First-principles data

The Mg-Ge pair (Mg_Si–Ge_Si) in 4H-SiC (on a hexagonal Si lattice site and a quasi-cubic Si lattice site, respectively, total spin moment 1 μB in the -1 charge state and 0 μB in the -2 charge state) was studied in DFT (r2SCAN) (remark: the pair isn't bound at some charges; this method missed its lab check), where its (1-/2-) double acceptor level above the valence band equals 0.93 eV and its (1-/2-) double acceptor level below the conduction band equals 1.68 eV.
The Li-Ti pair (Li_i–Ti_Hf) in monoclinic HfO2 [P21/c] (total magnetic moment 1 μB for q = +2 and 0 μB for q = +1) was studied in HISS (remark: the same atoms are lower as another defect; the host itself traps this carrier about as well; this method missed its lab check), where its (2+/1+) double donor level above the valence band equals 0.74 eV and its (2+/1+) double donor level below the conduction band equals 5.84 eV.